[PBEsol+DMFT at 600 K with a fixed double counting, paramagnetic] ScFeC in P42/mmc, double counting: fixed, bands: pbesol, kelvin: 600: paramagnet's gap by DMFT = 0.0 eV, mass enhancement by DMFT = 2.51, electronic heat capacity coefficient γ by DMFT, per formula unit = 19.3 mJ/(mol K²), paramagnet's largest lasting local moment along one axis by DMFT = 1.07 μB, largest instantaneous local moment along one axis by DMFT = 1.99 μB
[r²SCAN+rVV10] Mg3Sb2S in P-6m2, (10-12) face: surface energy = 0.36 J/m²